{"formula": "ScNbCo2Sb2", "sg": "R3m", "case": "(11-20)-oriented surface, t_film = 4.2 Å", "xc": "DFT (PBE)", "remark": "doubtful: it includes the strain energy of another functional's geometry", "surface energy σ [J/m^2]": 1.52}
{"formula": "Pd (palladium)", "case": "(111)-oriented surface, t_film = 9.1 Å", "xc": "revPBE", "remark": "doubtful: it includes the strain energy of another functional's geometry", "surface energy σ [J/m^2]": 1.14, "expt.": "Pd (fcc, Fm-3m): mean surface energy 2.1 J/m²"}